| crystal | symmetry | theory | electronic DOS in a window of about ±0.2 eV centered on the Fermi energy [states/eV per atom] | average Fermi velocity [10⁵ m/s] |
|---|---|---|---|---|
| Ag2Li | P-3m1 | PBE+D3(BJ) | 0.279 | 11.17 |